Simulation summary

DFT (PBE) gives Ag substituting for Al in A15 Mo3Al in Pm-3n (1 in 8) a mean density of states in a window of roughly ±0.4 eV centred on EF of 0.479 states/eV per atom. r2SCAN meta-GGA gives Ta substituting for Nb in NbPt2Si3 in Pmc21 (1 in 4) a mean density of states in a window of roughly ±0.4 eV centred on EF of 0.285 states/eV per atom. r2SCAN meta-GGA gives Pd in Fm-3m (remark: doubtful) a mean density of states in a window of roughly ±0.4 eV centred on EF of 1.536 states/eV per atom. r2SCAN meta-GGA predicts that a neutral Ge-on-Mo antisite defect in MoGeSi in #107 (supercell size: 27 atoms) has a mean density of states in a window of roughly ±0.4 eV centred on EF of 0.260 states/eV per atom. r2SCAN meta-GGA predicts that TiNbRu4Al2 in P4/mmm has a mean density of states in a window of roughly ±0.4 eV centred on EF of 0.606 states/eV per atom. DFT (PBEsol) gives Pd₃Zn in #194 (remark: doubtful) a mean density of states in a window of roughly ±0.4 eV centred on EF of 0.833 states/eV per atom. DFT (PBEsol) gives Ga incorporated on the Cu sublattice in Mg₃CuO₄ in #221 (1 out of 4) a mean density of states in a window of roughly ±0.4 eV centred on EF of 0.144 states/eV per atom. r2SCAN meta-GGA gives a neutral W-on-Mo antisite defect in W₂MoC₃ in #187 (supercell size: 24 atoms) a mean density of states in a window of roughly ±0.4 eV centred on EF of 0.157 states/eV per atom. PBE+D3(BJ) gives P substituting for Se (site 5 of 7) in Nb2Mo2SSe7 in P3m1 (1 in 21) (remark: doubtful) a mean density of states in a window of roughly ±0.4 eV centred on EF of 0.462 states/eV per atom. WC gives Ti2NbTa2C5 in R3m a mean density of states in a window of roughly ±0.4 eV centred on EF of 0.315 states/eV per atom. r2SCAN meta-GGA predicts that O incorporated on the N sublattice (next to 2 Nb, 3 Ta and 1 Ti) in TiTa₂Nb₂N₅ in #12 (10% O doping) has a mean density of states in a window of roughly ±0.4 eV centred on EF of 0.337 states/eV per atom. DFT (PBE) predicts that Zr incorporated on the Nb sublattice in NbRuAl₂ in #119 (20% Zr doping) has a mean density of states in a window of roughly ±0.4 eV centred on EF of 0.477 states/eV per atom. DFT (PBEsol) predicts that the neutral B interstitial in C15 CaIr₂ in #227 (supercell size: 24 atoms) has a mean density of states in a window of roughly ±0.4 eV centred on EF of 0.739 states/eV per atom. r2SCAN meta-GGA gives Ta₂TeSe₂S in #156 a mean density of states in a window of roughly ±0.4 eV centred on EF of 0.506 states/eV per atom. WC gives copper a mean density of states in a window of roughly ±0.4 eV centred on EF of 0.328 states/eV per atom, a direction-averaged Drude plasma frequency of 8.997 eV and a direction-averaged resistivity scaling figure of merit (ρ0λ) of 6.775 10⁻¹⁶ Ω m². When it is measured, the plasma energy is 8.7 eV (Drude fit with constant interband permittivity). DFT-LDA predicts that As incorporated on the Be sublattice in BeCo in #221 (1 out of 16) has a mean density of states in a window of roughly ±0.4 eV centred on EF of 0.973 states/eV per atom, a near-EF spin polarization of -13.83 % and a maximum atom-resolved spin moment of 0.194 μB. DFT (PBE) gives SrHfRu₂Ge₂ in #31 a mean density of states in a window of roughly ±0.4 eV centred on EF of 0.599 states/eV per atom. DFT (PBE) predicts that Mg3Sb2P4 in P-43m has a mean density of states in a window of roughly ±0.4 eV centred on EF of 0.240 states/eV per atom. DFT-LDA predicts that the neutral H interstitial in gold (supercell size: 27 atoms) (remark: doubtful) has a mean density of states in a window of roughly ±0.4 eV centred on EF of 0.278 states/eV per atom. r2SCAN meta-GGA predicts that Sr incorporated on the Y sublattice in CaCu5-type YNi₅ (1 out of 6) has a mean density of states in a window of roughly ±0.4 eV centred on EF of 0.903 states/eV per atom, a near-EF spin polarization of -50.27 % and a maximum atom-resolved spin moment of 0.468 μB. DFT (PBE) gives Ti₅Co in #166 a mean density of states in a window of roughly ±0.4 eV centred on EF of 1.272 states/eV per atom, a direction-averaged Drude plasma frequency of 3.213 eV, an intraband plasma frequency ωp (E ∥ ab) of 3.067 eV, a Drude ħω_p (c-axis component) of 3.488 eV, a direction-averaged resistivity scaling figure of merit (ρ0λ) of 11.62 10⁻¹⁶ Ω m² and a ρ0λ within the basal plane of 12.36 10⁻¹⁶ Ω m². DFT (PBE) gives HfIr₃Co₃As₄ in #38 a mean density of states in a window of roughly ±0.4 eV centred on EF of 0.626 states/eV per atom. rev-vdW-DF2 predicts that P incorporated on the S sublattice (next to 1 Mo and 2 Ti) in TiMo₂TaS₈ in #25 (1 out of 32) has a mean density of states in a window of roughly ±0.4 eV centred on EF of 0.415 states/eV per atom. PBE+D3(BJ) gives a neutral O interstitial in NiAs-type SnCu in P63/mmc (32-atom cell) a mean density of states in a window of roughly ±0.4 eV centred on EF of 0.318 states/eV per atom. DFT (PBE) gives a neutral Hg vacancy in MgHg2 in I4/mmm (27-atom cell) a mean density of states in a window of roughly ±0.4 eV centred on EF of 0.354 states/eV per atom. DFT (PBEsol) gives Ga₄N₂PAs in #156 a mean density of states in a window of roughly ±0.4 eV centred on EF of 0.081 states/eV per atom. DFT (PBEsol) gives CuMg in #221 a mean density of states in a window of roughly ±0.4 eV centred on EF of 0.291 states/eV per atom. DFT-LDA predicts that Si substituting for Sb (5-fold site) in CuZr2Sb3 in P-4m2 (16.7% Si) has a mean density of states in a window of roughly ±0.4 eV centred on EF of 0.555 states/eV per atom. DFT (PBE) gives La2GeSi in Amm2 a mean density of states in a window of roughly ±0.4 eV centred on EF of 0.822 states/eV per atom. r2SCAN meta-GGA predicts that Te incorporated on the Br sublattice in ordered AuBr₀.₅I₀.₅ in #38 (1 out of 8) has a mean density of states in a window of roughly ±0.4 eV centred on EF of 0.232 states/eV per atom. r2SCAN meta-GGA predicts that W incorporated on the Nb sublattice in HfNbCN in #160 (1 out of 7) has a mean density of states in a window of roughly ±0.4 eV centred on EF of 0.309 states/eV per atom. r2SCAN meta-GGA gives a neutral B vacancy defect in YRu₃B₂ in #191 (supercell size: 36 atoms) a mean density of states in a window of roughly ±0.4 eV centred on EF of 0.707 states/eV per atom.